First-principles data

* orthorhombic CaCl2 in Pnnm, (001) surface, 8.2 Å film: HSE06 ionization energy 8.1 eV